DFT results

compound & symmetry & system & method & result \\
\hline
Ta2WMoSe8 & P1 & neutral W-on-Se antisite (site 5 of 8), 24-atom cell & r2SCAN+rVV10 & N(E) within ~0.4 eV of E$_{F}$ 0.299 states/eV per atom \\
In$_{3}$Sc$_{12}$Zr & P4/mmm, No. 123 & substitutional Sn impurity at the In site (site 2 of 2), 1 of 6 replaced & DFT-r2SCAN & N(E) within ~0.4 eV of E$_{F}$ 1.343 states/eV per atom \\
Ni6HfGe4 & P-6m2 & neutral Ge vacancy (6-fold site), 33-atom cell & r2SCAN+rVV10 & N(E) within ~0.4 eV of E$_{F}$ 0.526 states/eV per atom \\
CrPd$_{6}$V & P4/mmm, No. 123 & neutral Cr vacancy, calculated in a cell of 32 atoms & DFT-PBEsol & N(E) within ~0.4 eV of E$_{F}$ 1.038 states/eV per atom; near-E$_{F}$ spin polarization 34.52 %; total magnetization of the cell 9.107 Bohr magnetons; highest spin moment of any atom 3.033 Bohr magnetons \\
Ti2Pt9Pd & P4/mmm & - & DFT-r2SCAN & N(E) within ~0.4 eV of E$_{F}$ 0.735 states/eV per atom \\
Ca$_{3}$InO & Pm$\bar{3}$m, No. 221 & substitutional Na impurity at the Ca site, Na doping level: 8.33% & DFT (LDA) & N(E) within ~0.4 eV of E$_{F}$ 0.520 states/eV per atom \\
Co$_{5}$Sn$_{7}$ & I4mm, No. 107 & substitutional Fe impurity at the Co site (9-fold site), 1 of 15 replaced & DFT-PBEsol & N(E) within ~0.4 eV of E$_{F}$ 0.663 states/eV per atom \\
MgP$_{2}$Pd$_{5}$Y & P4/mmm, No. 123 & - & DFT-PBEsol & N(E) within ~0.4 eV of E$_{F}$ 0.274 states/eV per atom \\